cubic IrAu (space group #221) was studied in LDA, where its atomic volume equals 15.3 Å3/atom.